According to MACE-MPA-0 (machine-learned potential), WPd4 [#139] has an elastic tensor component C44 of 100.2 GPa, a ν_VRH of 0.321, a polycrystalline longitudinal sound velocity of 4.776 km/s, a S-wave velocity of the polycrystalline material of 2.450 km/s and a Θ_D (elastic) of 328.1 K.